{"compound": "copper(I) oxide", "space_group": "No. 11", "expt.": "Cu2O (cuprite, Pn-3m): density = 6.104 g/cm³ (X-ray density from cell volume, diffraction)", "method": "DFT (r2SCAN)", "calculated density [g/cm^3]": 6.35}
{"compound": "C₁₀H₁₀AgClN₄O₄S", "space_group": "No. 18", "method": "r²SCAN+rVV10", "calculated density [g/cm^3]": 2.16}